{"formula": "amorphous InGaZnO4", "case": "Zn atom (bonded to 4 O; 2.61 Å from the defect) at interstitial H (charge -1; as a hydroxyl; nearest metals Zn at 2.4 Å, Zn at 2.5 Å, Zn at 2.6 Å, In at 2.6 Å and Ga at 2.8 Å)", "xc": "LAK on r2SCAN geometries", "remark": "such values missed their lab check; a learned potential made the glass; it may ionize in a larger cell; metals trap two of the electrons, and in HSE06 such forms are almost never as stable as charge +1", "zinc-67 quadrupolar coupling C_Q [MHz]": 22.4}